Simulation summary

- InTeSe [P21/c]: r²SCAN+rVV10 energy of formation -0.39 eV/atom
- Mg2RhCu3(11-20) slab [R-3m, no. 166]: r²SCAN+rVV10 surface energy 1.77 J/m2
- LiSb3O8 [P2_1/c, no. 14]: r2SCAN meta-GGA bulk modulus 152 GPa
- Na4Sc3InSi8O24 [P2, no. 3]: r2SCAN meta-GGA net moment 0.00 μB/atom
- beta-tantalum oxide nitride [P2_1/c, no. 14], copper in an interstitial position: the study of a defect (r²SCAN, against HSE06's band edges) defect's formation energy in mid-gap, under the growth that favours it 2.33 eV, interstitial's formation energy in mid-gap, from its element 2.33 eV
- Ba2AuScO4 [P4/mmm, no. 123]: HSE06 hybrid DFT calculated least direct gap 3.10 eV, calculated band gap with spin-orbit coupling 2.90 eV
- LaMg2 [P-62m, no. 189]: r²SCAN+rVV10 density 3.57 g/cm³, cohesive energy 2.69 eV/atom, states at Fermi level 0.944 per eV per atom; vs measured: LaMg2 (Fd-3m): density 3.677 g/cm³
- Bi3InTe6 [Cm, no. 8]: r²SCAN+rVV10 bulk modulus 30 GPa